crystal & symmetry & case & functional & remark & result \\
\hline
aluminum and molybdenum co-doped tetragonal-phase HfO2 (P42/nmc), at 12.5% and 6.25% of cation sites, respectively & - & relaxed lattice parameters and positions (zero stress), one Hf26Al4Mo2O64 SQS, no configurational averaging & r2SCAN+rVV10 & the tetragonal cell is distorted, and is tetragonal only on average & density 9.479 g/cm³; effective polar phonon frequency 261 cm-1 \\
polar o-Hf0.5Zr0.5O2 co-doped on the cation sublattice with Ba (3.12%) and W (3.12%) & - & relaxed lattice parameters and positions (zero stress), one Hf15Zr15BaWO64 SQS, no configurational averaging & r2SCAN+rVV10 & - & density 8.226 g/cm³; effective polar phonon frequency 291 cm-1 \\
W & #229 & randomly distributed substitutional Cr on W sites, concentration of 6.0 per 100 host sites & DFT (PBEsol) & - & density 19.1 g/cm³; volume change from the perfect crystal with as many sites (uncertain by 0.5 points or more) -1.6 % \\
t-phase (P42/nmc) ZrO2 with Sr dopants on 3.12% of cation sites and both compensating (1.56%) and uncompensated (3.12%) vacancies on the O sublattice & - & relaxed lattice parameters and positions (zero stress), one Zr31SrO61 SQS, no configurational averaging & r2SCAN+rVV10 & - & density 5.997 g/cm³; effective polar phonon frequency 210 cm-1 \\
calcium and tantalum co-doped tetragonal-phase Hf0.5Zr0.5O2 (P42/nmc), at 6.25% and 12.5% of cation sites, respectively & - & relaxed lattice parameters and positions (zero stress), one Hf13Zr13Ta4Ca2O64 SQS, no configurational averaging & r2SCAN+rVV10 & the tetragonal cell is distorted, and is tetragonal only on average & density 8.141 g/cm³; effective polar phonon frequency 227 cm-1 \\
Au(PCl3)Cl(cr) & - & molecular crystal, SG P21/c, 4 f.u./primitive cell & rev-vdW-DF2 & - & density 3.868 g/cm³; lattice constant along the unique axis 14.505 Å; lowest optical phonon wavenumber at Γ 21 cm-1 \\
Ca-doped wurtzite ZnS with Ca on 41.7% of cation sites & - & relaxed lattice parameters and positions (zero stress), one Zn28Ca20S48 SQS, no configurational averaging & r2SCAN+rVV10 & - & density 3.142 g/cm³; effective polar phonon frequency (perpendicular to c) 222 cm-1; effective polar phonon frequency (along c) 199 cm-1 \\
Ir & Fm-3m & randomly placed Ag atoms on Ir sites, 5.8 per 100 lattice sites & DFT (PBEsol) & - & density 21.9 g/cm³; volume change from the perfect crystal with as many sites (uncertain by 0.5 points or more) 0.8 % \\
solid La2(OtBu)2(C5H5)4 & - & molecular solid, P21/c, 2 f.u. per primitive cell, assumed isostructural with the erbium analogue & rev-vdW-DF2 & - & density 1.697 g/cm³; lattice constant along the unique axis 15.985 Å; lowest optical phonon wavenumber at Γ 12 cm-1 \\
polar o-ZrO2 co-doped on the cation sublattice with Sr (6.25%) and Nb (12.5%) & - & relaxed lattice parameters and positions (zero stress), one Zr26Nb4Sr2O64 SQS, no configurational averaging & r2SCAN+rVV10 & - & density 5.962 g/cm³; effective polar phonon frequency 276 cm-1 \\
monoclinic (P21/c) Hf0.5Zr0.5O2 with Pr on 12.5% of the cation sites and compensating vacancies on 3.12% of the O sites & - & stress-free, one quasi-random Hf14Zr14Pr4O62 cell & r2SCAN+rVV10 & - & density 7.723 g/cm³; effective polar phonon frequency 326 cm-1 \\
solid C12H28GeN2S2Se (SMILES CN(C)CC(C)(C)[S][Ge]1([Se-])[S]C(C)(C)C[N+]1(C)C) & - & molecular crystal, SG P21/c, 4 f.u./primitive cell & rev-vdW-DF2 & - & density 1.611 g/cm³; lattice constant along the unique axis 19.080 Å \\